DFT results

| crystal | space group | case | theory | remark | surface energy γ [J/m2] |
|---|---|---|---|---|---|
| orthorhombic-I hafnium dioxide(010) slab | Pbca | 10.0 Å film | N12 | doubtful: it includes the strain energy of another functional's geometry | 1.79 |